Relaxed structures from a DFT study of interstitial H at the Sb core of the 90° Shockley partial in GaSb (F-43m)

They can include metastable forms and reference structures, such as a clean host or a free molecule. Learned potentials proposed many of the starting structures, and made any amorphous part.

The defect in the dipole's cell (Ga288HSb288, charge +1), relaxed in r2SCAN:
577
Lattice="21.2393 -21.3152 0.0118 23.7565 21.3152 -0.032 0 0 17.3492" pbc="T T T"
Sb 22.128 -18.209 0.014
Ga 24.603 -17.311 0.012
Sb 24.494 -14.655 0.008
Sb 16.988 -14.634 0.013
Ga 19.498 -13.747 0.014
Ga 26.96 -13.722 0.002
Sb 11.887 -11.09 0.022
Sb 19.451 -11.086 0.01
Sb 26.923 -11.081 -0.001
Ga 21.96 -10.207 0.006
Sb 29.427 -7.568 -0.004
Sb 21.984 -7.548 0.007
Ga 24.491 -6.661 0.002
Ga 31.917 -6.706 0.016
Ga 9.305 -6.618 0.018
Ga 16.985 -6.645 0.001
Sb 31.965 -4.054 0.016
Sb 9.214 -3.955 0.018
Sb 17.101 -3.985 -0.005
Sb 24.603 -4 0.002
Ga 4.15 -3.103 0.017
Ga 19.649 -3.109 0.002
Ga 27.112 -3.109 -0.006
Sb 19.998 -0.462 0.003
Ga 1.234 0.448 0.036
Ga 22.507 0.455 -0.012
Sb 22.827 3.103 0.003
Sb 38.387 3.062 0.026
Sb 15.512 3.234 -0.002
Ga 25.341 4.015 0.017
Ga 40.879 4.024 -0.002
Ga 17.988 4.058 0.001
Sb 33.108 6.616 0.034
Sb 18.062 6.69 0.004
Sb 25.492 6.67 -0.001
Ga 35.644 7.533 -0.002
Ga 20.544 7.568 -0.003
Ga 28.011 7.559 0.011
Sb 20.571 10.213 0.002
Sb 28.059 10.219 0
Ga 15.607 11.047 0.024
Ga 23.056 11.111 -0.007
Ga 30.578 11.102 0.015
Sb 23.023 13.765 -0.009
Sb 30.556 13.77 -0.004
Ga 18.055 14.573 -0.014
Ga 25.514 14.657 -0.012
Sb 25.411 17.313 -0.019
Ga 20.408 18.181 -0.015
Sb 3.775 -0.449 0.099
Ga 8.601 0.428 0.077
Ga 33.069 3.931 0.09
Sb 15.583 13.684 0.067
Ga 34.466 -3.266 0.19
Ga 14.945 0.675 0.34
Sb 34.988 -0.686 0.7
Ga 12.656 0.662 1.339
Sb 37.627 -0.656 1.922
Sb 13.227 -3.859 2.003
Sb 11.876 3.153 2.022
Sb 30.628 -11.101 2.144
Ga 13.176 -6.547 2.095
Ga 15.855 -3.045 2.142
Sb 31.1 -0.502 2.123
Ga 26.264 0.459 2.097
Ga 42.519 0.471 2.143
Ga 7.035 4.053 2.12
Ga 14.284 4.149 2.131
Ga 9.419 7.587 2.095
Ga 24.124 18.194 2.148
Sb 18.405 -18.192 2.187
Ga 20.894 -17.292 2.186
Sb 20.762 -14.641 2.178
Sb 28.193 -14.624 2.152
Ga 15.67 -13.791 2.181
Ga 23.255 -13.756 2.174
Sb 15.657 -11.104 2.172
Sb 23.206 -11.102 2.171
Ga 33.126 -10.288 2.158
Ga 10.626 -10.158 2.195
Ga 18.183 -10.207 2.181
Ga 25.695 -10.206 2.171
Sb 33.114 -7.662 2.165
Sb 25.715 -7.554 2.169
Sb 10.636 -7.462 2.18
Sb 18.213 -7.534 2.187
Ga 20.741 -6.659 2.178
Ga 28.208 -6.678 2.161
Sb 5.458 -3.968 2.195
Sb 20.861 -3.996 2.183
Sb 28.299 -4.021 2.163
Ga 38.006 -3.271 2.17
Ga 30.793 -3.162 2.187
Ga 23.386 -3.097 2.168
Ga 7.965 -3.021 2.23
Sb 16.406 -0.43 2.244
Sb 23.717 -0.446 2.151
Ga 18.895 0.448 2.204
Sb 4.601 3.098 2.169
Sb 19.136 3.103 2.174
Sb 26.628 3.105 2.152
Ga 36.944 3.866 2.169
Ga 21.627 4.005 2.176
Ga 29.196 3.975 2.166
Sb 29.294 6.647 2.162
Sb 36.894 6.573 2.159
Sb 21.756 6.659 2.167
Sb 14.35 6.758 2.167
Ga 31.837 7.514 2.213
Ga 16.843 7.564 2.174
Ga 24.253 7.566 2.167
Sb 16.852 10.195 2.188
Sb 24.3 10.224 2.165
Sb 31.869 10.206 2.179
Ga 19.327 11.089 2.17
Ga 26.803 11.121 2.167
Sb 19.29 13.734 2.171
Sb 26.786 13.781 2.161
Ga 21.764 14.636 2.161
Ga 29.295 14.684 2.167
Sb 21.656 17.288 2.152
Sb 23.779 20.851 2.16
Ga 35.587 -6.817 2.277
Ga 5.088 0.455 2.25
Sb 34.291 3.008 2.297
Sb 35.561 -4.185 2.378
Sb 7.678 -0.359 2.415
Ga 33.545 0.444 2.61
Sb 12.665 -0.38 3.869
Ga 12.079 -2.974 4.226
Sb 41.231 -0.464 4.247
Ga 29.863 0.447 4.24
Ga 38.657 0.452 4.205
Ga 10.673 4.106 4.221
Sb 10.657 6.734 4.249
Sb 16.98 -14.65 4.343
Sb 24.488 -14.657 4.343
Ga 19.493 -13.76 4.344
Ga 26.965 -13.769 4.336
Sb 19.452 -11.1 4.342
Sb 26.91 -11.124 4.334
Ga 29.39 -10.255 4.318
Ga 14.4 -10.156 4.329
Ga 21.961 -10.217 4.339
Sb 21.989 -7.558 4.338
Sb 29.381 -7.623 4.329
Sb 14.413 -7.463 4.302
Ga 31.88 -6.852 4.333
Ga 24.491 -6.661 4.335
Sb 31.88 -4.234 4.33
Sb 24.604 -4.004 4.33
Ga 19.617 -3.086 4.348
Ga 27.107 -3.112 4.327
Sb 27.377 -0.457 4.302
Ga 1.254 0.458 4.329
Sb 15.428 3.101 4.276
Sb 22.861 3.105 4.332
Sb 38.326 3.097 4.321
Sb 8.208 3.226 4.323
Ga 17.91 3.988 4.334
Ga 25.385 4.009 4.323
Ga 40.852 4.007 4.309
Sb 18.03 6.641 4.34
Sb 25.51 6.672 4.326
Ga 20.517 7.536 4.333
Ga 35.634 7.514 4.336
Ga 13.127 7.6 4.334
Ga 28.03 7.567 4.325
Sb 13.118 10.223 4.34
Sb 20.557 10.187 4.333
Sb 28.086 10.238 4.326
Ga 23.041 11.095 4.334
Ga 30.609 11.15 4.336
Sb 23.011 13.75 4.33
Sb 30.621 13.836 4.328
Ga 18.053 14.597 4.348
Ga 25.5 14.644 4.326
Sb 25.388 17.298 4.319
Ga 20.412 18.199 4.315
Sb 22.14 -18.205 4.352
Ga 24.615 -17.305 4.352
Sb 11.886 -11.103 4.354
Ga 16.96 -6.607 4.353
Ga 9.389 -6.497 4.357
Sb 39.219 -4.071 4.364
Sb 17.044 -3.935 4.362
Sb 9.414 -3.788 4.359
Ga 4.117 -3.117 4.351
Sb 3.761 -0.459 4.352
Sb 19.982 -0.439 4.422
Ga 15.148 0.43 4.391
Ga 22.529 0.454 4.359
Sb 30.432 3.062 4.354
Sb 33.095 6.597 4.405
Ga 15.617 11.034 4.366
Sb 15.603 13.661 4.408
Ga 34.289 -3.289 4.542
Ga 33.053 3.903 4.468
Ga 8.79 0.659 4.689
Sb 33.799 -0.694 5.067
Ga 11.072 0.65 5.694
Sb 31.144 -0.673 6.257
Sb 37.665 -0.503 6.437
Ga 42.498 0.455 6.421
Sb 11.817 3.139 6.37
Ga 9.431 7.572 6.438
Sb 18.374 -18.205 6.51
Ga 20.871 -17.307 6.516
Sb 20.748 -14.652 6.517
Sb 28.192 -14.615 6.52
Ga 23.245 -13.769 6.514
Ga 15.716 -13.739 6.509
Sb 15.68 -11.07 6.493
Sb 23.194 -11.113 6.511
Sb 30.633 -11.106 6.484
Ga 33.117 -10.253 6.52
Ga 10.626 -10.163 6.521
Ga 18.203 -10.195 6.507
Ga 25.683 -10.223 6.501
Sb 25.696 -7.574 6.505
Sb 33.109 -7.626 6.529
Sb 10.636 -7.469 6.522
Sb 18.232 -7.534 6.502
Ga 20.756 -6.659 6.505
Ga 28.189 -6.716 6.5
Ga 13.171 -6.551 6.492
Sb 28.249 -4.071 6.502
Sb 5.431 -4.003 6.509
Sb 20.875 -4.001 6.5
Sb 13.216 -3.861 6.481
Ga 30.737 -3.276 6.478
Ga 37.963 -3.169 6.512
Ga 23.4 -3.103 6.501
Ga 7.926 -3.049 6.506
Sb 23.744 -0.454 6.513
Ga 26.249 0.477 6.489
Sb 4.602 3.112 6.51
Sb 19.112 3.092 6.504
Sb 26.61 3.12 6.501
Ga 14.3 4.005 6.462
Ga 21.619 3.991 6.49
Ga 29.159 4.012 6.484
Ga 37.047 3.995 6.524
Ga 7.047 4.065 6.52
Sb 14.328 6.654 6.482
Sb 21.75 6.65 6.5
Sb 29.278 6.673 6.502
Sb 36.96 6.661 6.499
Ga 16.812 7.527 6.509
Ga 24.252 7.55 6.494
Ga 31.814 7.554 6.532
Sb 16.84 10.169 6.532
Sb 24.297 10.209 6.497
Sb 31.861 10.231 6.513
Ga 19.322 11.06 6.503
Ga 26.8 11.101 6.493
Sb 19.298 13.706 6.501
Sb 26.775 13.761 6.491
Ga 21.762 14.643 6.496
Ga 29.28 14.654 6.49
Sb 21.659 17.301 6.489
Ga 24.131 18.206 6.488
Sb 23.805 20.867 6.464
Ga 35.594 -6.802 6.581
Ga 15.808 -3.005 6.553
Sb 7.338 -0.435 6.613
Ga 4.859 0.45 6.557
Ga 18.665 0.452 6.579
Sb 34.525 3.064 6.634
Sb 35.566 -4.17 6.65
Sb 16.064 -0.346 6.737
Ga 35.237 0.491 6.946
Sb 11.072 -0.412 8.201
Ga 30.12 0.438 8.536
Sb 14.447 -7.513 8.638
Ga 11.712 -3.004 8.552
Sb 27.538 -0.464 8.59
Sb 41.391 -0.468 8.627
Ga 38.909 0.432 8.555
Sb 30.481 3.08 8.613
Ga 25.342 4.016 8.647
Ga 10.687 4.086 8.558
Sb 10.649 6.713 8.606
Ga 13.131 7.556 8.647
Sb 22.128 -18.209 8.687
Ga 24.603 -17.311 8.685
Sb 24.494 -14.655 8.682
Sb 16.986 -14.634 8.682
Ga 19.497 -13.747 8.687
Ga 26.96 -13.722 8.676
Sb 11.887 -11.089 8.693
Sb 19.451 -11.086 8.683
Sb 26.923 -11.081 8.673
Ga 14.413 -10.189 8.666
Ga 21.96 -10.207 8.68
Ga 29.414 -10.214 8.652
Sb 29.426 -7.569 8.668
Sb 21.985 -7.548 8.681
Ga 24.491 -6.661 8.676
Ga 31.916 -6.707 8.69
Ga 9.305 -6.618 8.69
Ga 16.985 -6.645 8.674
Sb 31.963 -4.055 8.688
Sb 39.209 -4.099 8.656
Sb 9.214 -3.955 8.693
Sb 17.1 -3.985 8.667
Sb 24.604 -4 8.675
Ga 4.151 -3.103 8.692
Ga 19.649 -3.109 8.672
Ga 27.114 -3.108 8.668
Sb 19.997 -0.462 8.673
Ga 1.234 0.448 8.709
Ga 22.506 0.455 8.65
Sb 8.271 3.106 8.658
Sb 22.828 3.103 8.665
Sb 38.378 3.064 8.664
Sb 15.512 3.234 8.672
Ga 33.08 3.933 8.734
Ga 40.871 4.024 8.661
Ga 17.988 4.058 8.674
Sb 33.108 6.617 8.685
Sb 18.062 6.69 8.678
Sb 25.492 6.67 8.67
Ga 35.643 7.534 8.664
Ga 20.544 7.568 8.669
Ga 28.012 7.56 8.664
Sb 13.124 10.183 8.657
Sb 20.571 10.213 8.675
Sb 28.059 10.219 8.67
Ga 15.607 11.048 8.699
Ga 23.056 11.111 8.665
Ga 30.578 11.102 8.683
Sb 15.583 13.685 8.742
Sb 23.023 13.765 8.664
Sb 30.556 13.77 8.67
Ga 18.054 14.575 8.66
Ga 25.514 14.657 8.662
Sb 25.412 17.314 8.656
Ga 20.406 18.182 8.659
Sb 3.775 -0.449 8.773
Ga 8.601 0.428 8.752
Ga 34.462 -3.263 8.865
Ga 14.944 0.675 9.014
Sb 34.982 -0.681 9.372
Ga 12.656 0.662 10.013
Sb 37.623 -0.651 10.596
Sb 13.227 -3.859 10.677
Sb 11.877 3.153 10.697
Ga 29.124 4.006 10.715
Sb 28.193 -14.624 10.827
Ga 23.255 -13.757 10.847
Sb 15.66 -11.1 10.844
Sb 23.206 -11.103 10.844
Sb 30.628 -11.1 10.818
Ga 33.126 -10.288 10.833
Ga 25.695 -10.208 10.845
Sb 33.114 -7.661 10.839
Sb 25.715 -7.556 10.843
Ga 28.209 -6.681 10.834
Ga 13.177 -6.546 10.767
Sb 28.299 -4.024 10.837
Ga 38.006 -3.268 10.843
Ga 23.38 -3.102 10.838
Ga 15.856 -3.045 10.815
Sb 31.105 -0.503 10.788
Sb 23.703 -0.449 10.82
Ga 26.25 0.445 10.752
Ga 42.521 0.472 10.814
Sb 4.6 3.098 10.843
Sb 19.138 3.103 10.846
Sb 26.579 3.099 10.813
Ga 37 3.876 10.828
Ga 21.63 4.004 10.841
Ga 7.034 4.053 10.795
Ga 14.285 4.148 10.806
Sb 36.904 6.58 10.826
Sb 21.755 6.658 10.84
Sb 29.289 6.664 10.831
Sb 14.35 6.758 10.842
Ga 9.419 7.588 10.77
Ga 16.843 7.563 10.848
Ga 24.25 7.567 10.836
Sb 24.299 10.224 10.838
Ga 19.328 11.089 10.844
Ga 26.803 11.119 10.837
Sb 19.291 13.734 10.843
Sb 26.787 13.78 10.835
Ga 21.764 14.636 10.835
Ga 29.295 14.683 10.841
Sb 21.656 17.288 10.825
Ga 24.125 18.193 10.822
Sb 23.78 20.852 10.834
Sb 18.402 -18.192 10.852
Ga 20.892 -17.293 10.857
Sb 20.762 -14.641 10.851
Ga 15.68 -13.786 10.853
Ga 10.627 -10.156 10.864
Ga 18.185 -10.206 10.854
Sb 10.636 -7.461 10.854
Sb 18.212 -7.534 10.86
Ga 20.74 -6.661 10.851
Sb 5.458 -3.969 10.87
Sb 20.856 -3.998 10.856
Ga 30.796 -3.168 10.863
Ga 7.965 -3.021 10.905
Sb 16.407 -0.43 10.917
Ga 18.896 0.447 10.875
Ga 5.087 0.455 10.924
Sb 34.356 2.991 10.918
Ga 31.842 7.516 10.854
Sb 16.853 10.195 10.862
Sb 31.869 10.208 10.852
Ga 35.588 -6.816 10.951
Sb 35.562 -4.183 11.051
Sb 7.677 -0.359 11.089
Ga 33.551 0.44 11.298
Sb 12.667 -0.38 12.544
Ga 12.079 -2.975 12.9
Sb 41.238 -0.465 12.92
Ga 29.792 0.302 12.908
Ga 38.667 0.448 12.875
Ga 10.673 4.106 12.896
Sb 10.657 6.734 12.923
Sb 22.137 -18.204 13.025
Ga 24.613 -17.306 13.025
Sb 24.488 -14.658 13.017
Sb 16.983 -14.649 13.018
Ga 19.496 -13.761 13.018
Ga 26.965 -13.77 13.01
Sb 11.896 -11.083 13.029
Sb 19.451 -11.102 13.016
Sb 26.91 -11.124 13.009
Ga 29.391 -10.256 12.993
Ga 21.959 -10.223 13.014
Ga 14.412 -10.147 13.004
Sb 21.982 -7.566 13.013
Sb 29.381 -7.623 13.004
Sb 14.415 -7.457 12.977
Ga 31.881 -6.854 13.009
Ga 24.482 -6.677 13.009
Ga 16.962 -6.604 13.027
Ga 9.389 -6.498 13.032
Sb 31.882 -4.234 13.008
Sb 39.222 -4.072 13.035
Sb 24.58 -4.024 13.005
Sb 17.044 -3.933 13.037
Sb 9.414 -3.789 13.034
Ga 27.08 -3.157 13.001
Ga 4.117 -3.118 13.026
Ga 19.616 -3.086 13.022
Sb 3.761 -0.459 13.026
Sb 27.301 -0.508 12.974
Ga 1.254 0.458 13.003
Ga 22.525 0.451 13.033
Sb 29.991 2.962 13.016
Sb 15.431 3.1 12.95
Sb 22.849 3.103 13.007
Sb 38.346 3.095 12.996
Sb 8.207 3.226 12.998
Ga 17.914 3.986 13.008
Ga 25.366 4.017 12.998
Ga 40.868 4.008 12.983
Sb 18.031 6.639 13.015
Sb 25.501 6.677 13.001
Ga 20.517 7.535 13.007
Ga 35.676 7.541 13.009
Ga 13.127 7.6 13.009
Ga 28.02 7.569 12.998
Sb 13.118 10.222 13.014
Sb 20.557 10.186 13.007
Sb 28.084 10.239 13.001
Ga 15.618 11.032 13.04
Ga 23.041 11.094 13.008
Ga 30.608 11.147 13.011
Sb 23.011 13.749 13.004
Sb 30.621 13.834 13.003
Ga 18.055 14.595 13.021
Ga 25.5 14.642 13
Sb 25.388 17.297 12.993
Ga 20.415 18.198 12.989
Sb 19.979 -0.439 13.096
Ga 15.15 0.429 13.065
H 31.778 3.247 13.104
Sb 33.115 6.668 13.08
Sb 15.604 13.66 13.082
Ga 34.293 -3.292 13.218
Ga 33.492 4.045 13.159
Ga 8.79 0.659 13.364
Sb 33.794 -0.693 13.748
Ga 11.072 0.65 14.368
Sb 31.143 -0.67 14.947
Sb 11.818 3.139 15.044
Sb 37.685 -0.511 15.109
Ga 42.501 0.455 15.096
Ga 14.301 4.004 15.136
Ga 9.43 7.572 15.113
Sb 23.807 20.867 15.139
Sb 18.376 -18.205 15.19
Ga 20.873 -17.308 15.193
Sb 20.749 -14.652 15.192
Sb 28.192 -14.615 15.195
Ga 23.245 -13.77 15.189
Ga 15.729 -13.732 15.187
Sb 15.685 -11.065 15.17
Sb 23.194 -11.114 15.187
Sb 30.632 -11.106 15.16
Ga 33.118 -10.254 15.195
Ga 10.627 -10.162 15.201
Ga 18.207 -10.194 15.183
Ga 25.684 -10.224 15.176
Sb 25.696 -7.575 15.18
Sb 33.11 -7.627 15.205
Sb 10.635 -7.468 15.198
Sb 18.231 -7.533 15.178
Ga 20.755 -6.66 15.181
Ga 28.19 -6.718 15.176
Ga 13.172 -6.551 15.168
Sb 28.248 -4.074 15.179
Sb 5.431 -4.004 15.184
Sb 20.87 -4.002 15.177
Sb 13.216 -3.861 15.156
Ga 30.739 -3.277 15.156
Ga 37.971 -3.177 15.186
Ga 23.394 -3.108 15.179
Ga 7.925 -3.05 15.181
Ga 15.809 -3.005 15.23
Sb 23.73 -0.458 15.193
Ga 4.859 0.45 15.232
Ga 26.235 0.465 15.178
Sb 4.601 3.112 15.185
Sb 19.114 3.092 15.181
Sb 26.56 3.117 15.19
Ga 21.621 3.991 15.174
Ga 37.121 4.008 15.219
Ga 7.046 4.065 15.194
Sb 14.328 6.653 15.157
Sb 21.749 6.65 15.176
Sb 29.273 6.692 15.18
Sb 36.973 6.671 15.182
Ga 16.812 7.526 15.184
Ga 24.249 7.551 15.174
Ga 31.818 7.555 15.242
Sb 16.841 10.168 15.206
Sb 24.296 10.209 15.173
Sb 31.86 10.233 15.19
Ga 19.322 11.059 15.177
Ga 26.8 11.099 15.172
Sb 19.299 13.704 15.175
Sb 26.775 13.759 15.167
Ga 21.762 14.642 15.171
Ga 29.28 14.653 15.166
Sb 21.66 17.3 15.163
Ga 24.131 18.205 15.162
Ga 35.596 -6.803 15.254
Sb 35.571 -4.171 15.325
Sb 7.337 -0.436 15.287
Ga 18.666 0.451 15.257
Ga 29.085 4.045 15.277
Sb 16.066 -0.346 15.413
Sb 34.607 3.063 15.388
Ga 35.261 0.463 15.621
Sb 11.072 -0.413 16.876
Ga 11.712 -3.004 17.227
Ga 30.11 0.439 17.228
Ga 38.914 0.431 17.234
Ga 10.687 4.086 17.231
Ga 14.413 -10.189 17.343
Ga 29.414 -10.214 17.328
Sb 14.447 -7.513 17.314
Sb 39.212 -4.102 17.333
Sb 27.533 -0.464 17.274
Sb 41.395 -0.469 17.303
Sb 8.271 3.106 17.332
Sb 30.474 3.079 17.324
Sb 10.649 6.713 17.281
Ga 13.131 7.555 17.321
Sb 13.125 10.183 17.331
